triclinic CaMgSi₂O₆ (space group P1) by r2SCAN meta-GGA → D_calc 3.01 g/cm³, energy above the lowest-energy combination of other phases 32 meV/atom, cohesive energy per atom 6.18 eV atom⁻¹; vs experimental value: CaMgSi2O6 (diopside, monoclinic, C2/c): density 3.3 g/cm³
B20 PdGa(100) by RPBE → adsorption energy of atomic carbon at the GGA-RPBE level 4.11 eV, energy of adsorption of CH₃ (GGA-RPBE) 1.06 eV, difference in adsorption energy (C minus CH₃) calculated with the RPBE functional 3.05 eV
monoclinic Nd₃CuAl₅ (space group P2/m) by r2SCAN meta-GGA → bulk modulus B 71 GPa, modulus of rigidity (G) 53 GPa, Young's modulus (Y) 127 GPa
rhombohedral YInSe₂ (space group R3̄m), H in an interstitial position (Hᵢ) by a hydrogen-like model (on r²SCAN's band mass) (remark: a hydrogen-like estimate) → interstitial hydrogen acceptor energy EA − EV 0.00 eV, depth of the defect's deepest level from the nearer band edge 0.00 eV
Li-doped (10^16 cm⁻³) CuBr alloyed with 30% CuI and grown at 100 °C with an anion share of 0.7 by VASP (PBEsol with hybrid band edges) (remark: a lower limit) → solid solubility as log10(atoms/cm³) 21.50
tetragonal NpPt₂Si₂ (space group P4/nmm) by r2SCAN meta-GGA → D_calc 12.94 g/cm³, energy above the lowest-energy combination of other phases -49 meV/atom, cohesive energy per atom 6.03 eV atom⁻¹, N(EF) 0.62 per eV per atom
cubic CeTc₂ (space group Fd3̄m) by DFT (PBE) → E_form -0.04 eV atom⁻¹
cubic CaPd₃ (space group Pm3̄m) by DFT (PBE) → E_form -0.50 eV atom⁻¹